With r2SCAN+rVV10, we obtain for monoclinic AcIn2PuTe4 [P2/m, No. 10] an electron density of states mass of 16 m_e, an effective density of conduction states at 300 K of 1.7e+21 per cm³, a distance to the next conduction band of its spin of 0.00 eV, a hole mass of 0.51 m_e, a hole density of states mass of 0.51 m_e and an effective density of valence states at 300 K of 9.2e+18 per cm³. Calculations on orthorhombic Ba2Pt9Ga16 [Immm, No. 71] with r2SCAN yield a states at the Fermi level of 0.36 per eV per atom. Experiment gives ZnBr2·2H2O (Immm) a formation enthalpy of -923.9 kJ/mol for ZnBr2(H2O)2 (298 K). Calculations on orthorhombic ZnBr2·2H2O [Immm, No. 71] with r2SCAN+rVV10 yield an energy of formation of -1.05 eV per atom. Calculations on Fe2RhPd [P4/mmm] with r2SCAN yield an interband ε2 (3 eV) of 18 and an interband ε2 (5 eV) of 5.9. With r2SCAN, we obtain for orthorhombic Y2AgSi3 [Imm2, No. 44] a states at the Fermi level per eV per atom of its element (Y 4d) of 0.51, a states at the Fermi level per eV per atom of its element (Ag 4d) of 0.045 and a states at the Fermi level per eV per atom of its element (Si 3p) of 0.15. Calculations on tetragonal RbLi2TeCl [I4mm, No. 107] with r2SCAN+rVV10 yield an energy above hull of 68 meV/atom, a cohesive energy of 3.13 eV/atom, a density of 3.22 g/cm³ and a formation energy with spin-orbit coupling of -1.548 eV/atom. With GW (G0W0 from r2SCAN), we obtain for orthorhombic Ag2PdCl4 [Cmce, No. 64] a calculated band gap of 2.69 eV. With HSE06, we obtain for HoPdBi [F-43m] (remark: 4f levels left out) a calculated least direct gap of 0.14 eV. Calculations on cubic Eu3Rh4Pb13 [Pm-3n, No. 223] with r2SCAN yield a nearest neighbours (Rh–Pb) of 2.76 Å, a nearest neighbours (Pb–Pb) of 3.15 Å and a nearest neighbours (Eu–Pb) of 3.53 Å. With r2SCAN, we obtain for orthorhombic Ba2Pt9Al16 [Immm, No. 71] an interband ε2 (0.5 eV) of 70, an interband ε2 (0.75 eV) of 44, an interband ε2 (1 eV) of 34, an interband ε2 (1.25 eV) of 25, an interband ε2 (1.5 eV) of 21 and an interband ε2 (2 eV) of 11. Calculations on tetragonal LaRhPO [P4/nmm, No. 129] with r2SCAN yield a density of 6.86 g/cm³. With r2SCAN, we obtain for orthorhombic Y6NiZn5 [Cmmm, No. 65] (remark: metallic, and in good metals electrons carry most of the heat) a bulk over shear modulus of 1.92, a longitudinal sound speed of 4.48 km/s, a transverse sound speed of 2.48 km/s, a mean sound speed of 2.77 km/s, a Debye temperature of 294 K and a minimum lattice thermal conductivity of 0.67 W/(m K). With r2SCAN shifted to the HSE06 gap, we obtain for tetragonal Fr3TeF8 [I-42m, No. 121] a refractive index at long wavelengths of 1.71, an electronic permittivity of 2.93, a refractive index at 589 nm of 1.54, a birefringence at long wavelengths of 0.052, a birefringence at 589 nm of 0.045 and an onset of direct absorption at 1 per μm of 1.50 eV. With r2SCAN+rVV10, we obtain for monoclinic TlAuPaTe4 [P21/m, No. 11] a mean Bader charge (Tl) of 0.53 e, a mean Bader charge (Au) of -0.39 e, a mean Bader charge (Pa) of 1.86 e and a mean Bader charge (Te) of -0.50 e. With r2SCAN, we obtain for MgAu5Bi [P4/mmm] an interband ε2 (0.5 eV) of 165, an interband ε2 (0.75 eV) of 95, an interband ε2 (1 eV) of 46, an interband ε2 (1.25 eV) of 23, an interband ε2 (1.5 eV) of 17 and an interband ε2 (2 eV) of 13. With r2SCAN+rVV10, we obtain for tetragonal AuAs3Te4 [I4/mmm, No. 139] an electrons per atom (filled shells, Au 5d) of 9.6, a band centre from the Fermi level (filled shells, Au 5d) of -4.50 eV, an electrons per atom (filled shells, As 4s) of 1.9, a band centre from the Fermi level (filled shells, As 4s) of -10.87 eV, an electrons per atom (filled shells, As 4p) of 3.3 and a band centre from the Fermi level (filled shells, As 4p) of -3.69 eV.